crystal & space group & system & theory & remark & result \\
\hline
gaseous GeH3F & - & name: fluorogermane & CCSD(T)//ωB97X-D3(BJ) & not checked against measurements; the ion is at best metastable & adiabatic electron affinity -0.52 eV; anion vertical detachment energy 1.38 eV \\
alpha-beryllium oxide & - & $\mathrm{Li_{i}}$ center & HSE06 & - & distance from the Li atom to its nearest neighbour, O (charge 0) 1.79 Å \\
monoclinic hafnium oxide & No. 14 & nearest-neighbor $\mathrm{Va_{O}}$–$\mathrm{Y_{Hf}}$ pair, charge 0, spin 1/2, on the O site with 3 Hf at a mean 2.08 Å, about C1 symmetry, nucleus: Hf with 6 O at 2.03 to 2.22 Å, with the most spin & PBEsol on HSE06 geometries & hardly checked against measurements for such a metal; the orbital term is left out, and may be large; the isotropic part lacks core polarization & isotropic ¹⁷⁷Hf hyperfine coupling a 178 MHz; axial ¹⁷⁷Hf hyperfine coupling b (A∥ = a + 2b) 14.2 MHz \\
Si(110), with one H on each top Si atom & - & SnCl4 adsorbed, 1.25 nm² cell & transition-state theory on optB88-vdW//r2SCAN+rVV10 & not checked against measurements & log10 of the rate constant of molecular desorption in s⁻¹ (150 °C) 11.6; log10 of the rate constant of molecular desorption in s⁻¹ (250 °C) 12.5; log10 of the rate constant of molecular desorption in s⁻¹ (350 °C) 13.0 \\
disilicon dinitride oxide (Si$_2$N$_2$O) & No. 36 & $\mathrm{Fe_{Si}}$ center, charge 0, spin 2, about C1 symmetry, nucleus: N with 2 Si at 1.73 Å and 1 Fe at 1.81 Å, 1.81 Å from the atom with the most spin & r2SCAN on HSE06 geometries & in a test radical the isotropic part was over 25% off the all-electron value & isotropic ¹⁴N hyperfine coupling a 4.13 MHz; axial ¹⁴N hyperfine coupling b (A∥ = a + 2b) -2.03 MHz \\
bare TiN(100) & - & reaction [C4H9S]* + MoCl5 → Cl* + [C4H9S]MoCl4* at a full inhibitor layer of butanethiol (bound by BuSH → C4H9S* + ½ H2; 5.6 per nm²), 1.78 nm² cell, gas at 10 Pa & transition-state theory on rev-vdW-DF2//r2SCAN+rVV10 & not checked against measurements; from a constrained structure, not a true saddle; the adsorbed precursor is ionized, so this holds only at about one per cell; the reference layer relaxed to a lower form; the top may be a constrained point on the way into the layer; with estimated vibrations & Arrhenius activation energy of the reaction from the adsorbed state (400 °C) 2.34 eV; log10 of the rate constant of the reaction from the adsorbed state in s⁻¹ (400 °C) -6.2; log10 of the forward rate per site in s⁻¹, ignoring the reverse reaction (400 °C) -14.5 \\
the reaction SiH3CH2CHCH2* → SiH2CH2CHCH2* + H* on Si-terminated PtSi(011) (axes b < a < c) & - & - & optB88-vdW//rev-vdW-DF2 & the same calculation in rev-vdW-DF2 missed its lab check; the saddle has no imaginary mode on a rigid slab; the barrier may be too low, as DFT didn't follow the whole path & activation barrier from the adsorbed reactant 0.46 eV; energy of the transition state relative to the gas-phase reactant -1.26 eV \\
perovskite CaTiO$_3$:Zr (6 Zr_Ti per 8 f.u.) & - & single SQS, zero stress, space group P21 & HSE06 on r2SCAN+rVV10 geometries & not checked against measurements & calculated band gap 4.94 eV \\
polar orthorhombic (Pca21) ZrO2 with Gd on 6.25% of the cation sites, Ti on 3.12% of the cation sites and compensating vacancies on 1.56% of the O sites & - & stress-free, one quasi-random Zr29Gd2TiO63 cell, uniform polarization reversal with the polar and spacer layers swapping roles & HSE06 on r2SCAN+rVV10 geometries & 4f levels left out & calculated band gap (at the transition state) 4.42 eV \\
hydroxylated α-Al2O3(1-102), with 4.1 terminal OH and 4.1 bridging OH per nm² & - & surface O atom (bonded to 3 Al; 1.4 Å below the surface's top heavy atom; one of 5 alike) & r2SCAN+rVV10 & - & shortest bond length O-Al 1.77 Å; longest bond length O-Al 1.93 Å \\
amorphous In-Ga oxide (In:Ga = 2:1) & - & O atom (neighbours Ga at 1.85 Å (which has 4 O), Ga at 1.86 Å (3 O), In at 2.14 Å (5 O); 3.01 Å from the defect) at an O vacancy (charge +1; the missing O was bonded to 1 In and 2 Ga; nearest metals Ga at 2.1 Å, Ga at 2.5 Å, In at 2.6 Å, In at 3.3 Å and Ga at 3.3 Å) & r²SCAN & not checked against measurements; a learned potential made the glass; it may ionize in a larger cell; this form is never the stable one in HSE06 & isotropic ¹⁷O hyperfine coupling -71.4 MHz; principal ¹⁷O hyperfine value (smallest in size) -65.5 MHz; principal ¹⁷O hyperfine value (middle in size) -65.9 MHz; principal ¹⁷O hyperfine value (largest in size) -82.8 MHz \\
gas-phase elimination of an atomic hydrogen anion from Si$_2$H$_3$⁻ to leave SiHSiH & - & parent molecule: disilenyl radical & ωB97M-V//ωB97X-D3(BJ) & not checked against measurements & dissociation energy at 0 K 3.35 eV \\